an isolated slab of 10 cation layers cut parallel to the (010) plane of β-Ga<sub>2</sub>O<sub>3</sub> (space group C2/m) (hkl for a 12.2 × 3.0 × 5.8 Å cell, adsorbate-free, in-plane cell optimized, areas quoted as cleaved) was studied in r2SCAN+rVV10 (remark: not checked against measurements), where its ECoN in cation layer 1 from the surface (mean of both sides) equals 4.3, its ECoN in cation layer 2 from the surface (mean of both sides) equals 4.5, its ECoN in cation layer 3 from the surface (mean of both sides) equals 4.8, its ECoN in cation layer 4 from the surface (mean of both sides) equals 4.9 and its ECoN in cation layer 5 from the surface (mean of both sides) equals 4.9.

a free-standing (0001) film of 6 cation layers cut from wurtzite (P63mc) ZnO (2×2 cell, with 1 × (Cl⁻ added on the positive face and H⁺ added on the negative face) per 36 Å² cell) was studied in r2SCAN+rVV10 (remark: not checked against measurements), where its effective CN in cation plane 1, counted from the surface toward which the polarization points equals 3.5, its effective CN in cation plane 2, counted from the surface toward which the polarization points equals 3.8, its effective CN in cation plane 3, counted from the surface toward which the polarization points equals 3.8, its effective CN in cation plane 4, counted from the surface toward which the polarization points equals 3.8, its effective CN in cation plane 5, counted from the surface toward which the polarization points equals 3.8 and its effective CN in cation plane 6, counted from the surface toward which the polarization points equals 3.7.

Within r2SCAN+rVV10, a free-standing (001) film of 2 cation layers cut from antipolar orthorhombic (Pbca) Hf0.5Zr0.5O2 (indexed on a 10.0 × 5.2 × 5.1 Å cell, Hf and Zr in alternate planes, bare) (remark: not checked against measurements; the film left that phase as it relaxed, and what it became depends on the search) is found to have an ECoN in cation layer 1 from the surface (mean of both sides) of 4.7.

Within r2SCAN+rVV10, a free-standing (100) film of 8 cation layers cut from rock salt (Fm-3m) AlN (2×2 cell, with 2 H2O taken up on each face per 32 Å² cell) (remark: not checked against measurements; it may have no barrier to the lower form; only metastable) is found to have an ECoN in cation layer 1 from the surface (mean of both sides) of 4.3, an ECoN in cation layer 2 from the surface (mean of both sides) of 5.8, an ECoN in cation layer 3 from the surface (mean of both sides) of 6.0 and an ECoN in cation layer 4 from the surface (mean of both sides) of 6.0.